Simulation summary

Formula; Space group; Theory; Average bond length from Sn to its 15 closest atoms [angstrom]; Average bond length from Al to its 15 closest atoms [angstrom]
TiWAlSn₃; Cc, no. 9; GGA-PBEsol; 3.255; 3.251